When Ta2Co (I4/mcm) (-2% biaxial strain in the (110) plane) is calculated with optB88-vdW, the theoretical bandgap energy is 0.00 eV. Experimentally, unstrained Ta2Co (C16, I4/mcm) has a band gap of 0 eV (a metal, no gap).

When CuNi7 (Fm-3m, #225) (same cell size and shape as Ni7Ag) is calculated with r2SCAN, the DOS within ~0.2 eV of EF is 1.173 states/eV per atom, the spin polarisation of the electronic states near the Fermi level is -77.22 % and the largest on-site spin moment is 0.834 Bohr magnetons.